Crystal  Symmetry  Case  Functional  Remark  Result
InZr4N2  Cmcm  neutral N monovacancy, periodic cell with 28 atoms  DFT (PBEsol)  doubtful: it relaxed to a cell whose proportions differ from the given one's by over 8%  density of electronic states g(E) within roughly 0.4 eV on either side of the Fermi level 0.487 states/eV per atom
iridium(IV) oxide  Pa-3  -  DFT (r2SCAN)  -  density of electronic states g(E) within roughly 0.4 eV on either side of the Fermi level 0.613 states/eV per atom
TiZrGe  I4/mmm  W at the Ti position, 1 in every 10 substituted  DFT (r2SCAN)  -  density of electronic states g(E) within roughly 0.4 eV on either side of the Fermi level 0.819 states/eV per atom
NpAu2Si2  I4/mmm  neutral Au-on-Si antisite, 25-atom cell  DFT (r2SCAN)  -  density of electronic states g(E) within roughly 0.4 eV on either side of the Fermi level 0.454 states/eV per atom; spin polarization P close to the Fermi level 36.75 %; total magnetization of the cell 20.07 Bohr magnetons; highest spin moment of any atom 3.870 Bohr magnetons
ScPt2Si2  P4/nmm  -  r2SCAN+rVV10  -  density of electronic states g(E) within roughly 0.4 eV on either side of the Fermi level 0.429 states/eV per atom
Nb4Ru5Zn  P4/mmm  -  r2SCAN+D3(BJ)-ATM  -  density of electronic states g(E) within roughly 0.4 eV on either side of the Fermi level 0.957 states/eV per atom
VZn2Ga  P4/mmm  neutral V-on-Zn antisite, 32-atom cell  hybrid DFT (HSE06)  -  density of electronic states g(E) within roughly 0.4 eV on either side of the Fermi level 0.244 states/eV per atom
IrCs2ClBr5  I4mm  neutral Br monovacancy (site 1 of 2), periodic cell with 36 atoms  DFT (PBEsol)  -  density of electronic states g(E) within roughly 0.4 eV on either side of the Fermi level 0.699 states/eV per atom; spin polarization P close to the Fermi level -21.17 %; total magnetization of the cell 2.85 Bohr magnetons; highest spin moment of any atom 0.437 Bohr magnetons
orthorhombic IrV  -  -  DFT-LDA  -  density of electronic states g(E) within roughly 0.4 eV on either side of the Fermi level 0.770 states/eV per atom
La2MgSr8Ba  Imm2  -  DFT (r2SCAN)  -  density of electronic states g(E) within roughly 0.4 eV on either side of the Fermi level 1.526 states/eV per atom; enthalpy of mixing ΔH_mix from the Amm2 end members BaSr4La and Sr4MgLa 8.100 meV per atom
CaNi4Sn6  I-42m  -  DFT (PBEsol)  -  density of electronic states g(E) within roughly 0.4 eV on either side of the Fermi level 0.537 states/eV per atom
Ga3B5N4As4  Cm  neutral N vacancy (site 1 of 4), 32-atom cell  DFT (PBEsol)  -  density of electronic states g(E) within roughly 0.4 eV on either side of the Fermi level 0.112 states/eV per atom
L12 InNi3  -  Pd at the Ni position, 1 in every 24 substituted  DFT (r2SCAN)  -  density of electronic states g(E) within roughly 0.4 eV on either side of the Fermi level 0.746 states/eV per atom; spin polarization P close to the Fermi level -51.20 %; total magnetization of the cell 7.045 Bohr magnetons; highest spin moment of any atom 0.381 Bohr magnetons
Ni3TiGe2  P63/mmc  Sn at the Ge position, 1 in every 12 substituted  DFT-LDA  -  density of electronic states g(E) within roughly 0.4 eV on either side of the Fermi level 0.714 states/eV per atom
ZrPtSi2  P21/m  -  r2SCAN+D3(BJ)-ATM+SOC  -  density of electronic states g(E) within roughly 0.4 eV on either side of the Fermi level 0.226 states/eV per atom
Bi2Te3-type indium sesquitelluride  R-3m  Au at the In position, 25% Au substitution  rev-vdW-DF2  -  density of electronic states g(E) within roughly 0.4 eV on either side of the Fermi level 0.412 states/eV per atom
Sn2RhCa  P21/m  -  hybrid DFT (HSE06)  -  density of electronic states g(E) within roughly 0.4 eV on either side of the Fermi level 0.307 states/eV per atom
Y2La9Ca  P4/mmm  -  WC  -  density of electronic states g(E) within roughly 0.4 eV on either side of the Fermi level 1.552 states/eV per atom
6R-tantalum(IV) selenide  R3m  -  optB88-vdW  -  density of electronic states g(E) within roughly 0.4 eV on either side of the Fermi level 0.559 states/eV per atom
PtSeTe  C2/m  -  DFT-LDA  -  density of electronic states g(E) within roughly 0.4 eV on either side of the Fermi level 0.356 states/eV per atom
ReUB3  P63/mmc  Sr at the U position, 1 in every 6 substituted  DFT-LDA  -  density of electronic states g(E) within roughly 0.4 eV on either side of the Fermi level 0.510 states/eV per atom
TiVInC  P-3m1  Sn substituting for In, 1 in 8  HISS  -  density of electronic states g(E) within roughly 0.4 eV on either side of the Fermi level 0.346 states/eV per atom
Co2Mo  P63/mmc  -  DFT (PBEsol)  -  density of electronic states g(E) within roughly 0.4 eV on either side of the Fermi level 1.526 states/eV per atom; G_Hill 138.9 GPa; polycrystalline Young's modulus (Hill) 361.0 GPa; elastic stiffness constant C11 521.0 GPa; elastic stiffness constant C12 199.8 GPa; elastic stiffness constant C13 180.1 GPa
CuPtTe4  P2/m  -  DFT (r2SCAN)  -  density of electronic states g(E) within roughly 0.4 eV on either side of the Fermi level 0.481 states/eV per atom